a free-standing (110) slab of tetragonal (P42/nmc) HfO$_2$ with 8 cation layers (indices referred to a 3.6 × 3.6 × 5.2 Å cell, in-plane lattice parameters optimized, as-cut areas used, clean surfaces) was studied in HSE06 on r2SCAN+rVV10 geometries (remark: not checked against measurements), where its E$_{surf}$ (mean of both faces) equals 1.65 J/m^2, its energy with respect to the bulk monoclinic (P21/c) phase equals 489.2 meV per cation, its E(parent bulk) − E(monoclinic P21/c bulk) equals 154.7 meV per cation and its absolute difference in E$_{vac}$ between the top and bottom surfaces equals 0.02 eV.
Within one-shot HSE06 on r2SCAN+rVV10 orbitals and geometries, a slab model of the monoclinic Hf$_{0.5}$Zr$_{0.5}$O$_2$ (111) surface (P21/c, free-standing, 3 cation layers) (alternating Hf and Zr planes, in-plane lattice parameters relaxed, as-cut areas used, clean surfaces) (remark: not checked against measurements) is found to have an E$_{surf}$ (mean of both faces) of 1.18 J/m^2 and an energy with respect to the bulk monoclinic (P21/c) phase of 598.7 meV per cation.
Within r2SCAN on r2SCAN+rVV10 geometries, a free-standing (100) slab of tetragonal (P42/nmc) ZrO$_2$ with 8 cation layers (HF adsorbed on both surfaces at 1 per 37 Å² each, indexed to lattice parameters 3.6, 3.6 and 5.2 Å) (remark: not checked against measurements) is found to have an E$_{surf}$ (mean of both faces, relative to the crystal and free HF at 0 K) of 0.46 J/m^2, a ΔE vs. bulk m-phase (P21/c) and free HF at 0 K of 214.1 meV per cation and an E(parent bulk) − E(monoclinic P21/c bulk) of 79.8 meV per cation.
Within r2SCAN+rVV10 on rescaled PBEsol geometries, Al (465) in Fm-3m, #225 (off-cut from (111), not reconstructed) (remark: not checked against measurements) is found to have an E$_{surf}$ of 1.19 J/m^2. Experimentally, Al (Fm-3m) has a mean surface energy of 1.1 J/m² (300 K, approximate).